DFT results

Compound	Symmetry	Theory	Remark	Magnetic moment [μB per atom]
Sr2CaAsN	Imma	r2SCAN+rVV10	-	0.00
ZrFe3CoP2	R3m	DFT-r2SCAN	-	0.00
Ba2BiF	I-42d	DFT-r2SCAN	-	0.00
orthorhombic EuLuAgTe3	Cmcm, #63	r2SCAN+rVV10	the magnetic order is undecided	1.17
Bi2Ge5As2Te11	R3m	r2SCAN+rVV10	-	0.00
Fe8Co3Pd5	Pm-3m	DFT-r2SCAN	-	2.06
Rb2Ag2HfS4	C222	r2SCAN+rVV10	-	0.00
monoclinic EuSnF7	P21, #4	DFT-r2SCAN	-	0.67
monoclinic La3ONSe2	C2/m, #12	r2SCANh	-	0.00
tetragonal KPt4SiAs2	P4/mmm, #123	DFT-r2SCAN	-	0.00
AgHg2Xe2I5	P1	r2SCAN+D4	-	0.00
rhombohedral Li5Ni3Cu12	R3m, #160	DFT-r2SCAN	-	0.00
monoclinic Mn(NH3)O	P21/m, #11	r2SCAN+rVV10	-	0.00
hexagonal U3Pt2Si4	P-62m, #189	DFT-r2SCAN	the magnetic order is undecided	0.30
hexagonal Tl3ReO5	P63mc, #186	DFT-r2SCAN	-	0.00
tetragonal NaTlS	P4/nmm, #129	r2SCAN+rVV10	-	0.00
cubic K2LiTlCl6	Fm-3m, #225	DFT-r2SCAN	-	0.00
orthorhombic RbCoO2	Ima2, #46	r2SCAN+U	-	0.00
NaCoTiO4	P-6	DFT-r2SCAN	-	0.00
monoclinic Gd2Th4O11	Cm, #8	DFT-r2SCAN	-	0.00
orthorhombic Sr2MnGaO5	Ima2, #46	r2SCAN+U+rVV10	-	0.00
trigonal Re2BeSi3	P3112, #151	DFT-r2SCAN	-	0.00
tetragonal Li2SrSnSe4	I-42m, #121	HSEsol	-	0.00
monoclinic CoB2O4	Pc, #7	DFT-r2SCAN	-	0.00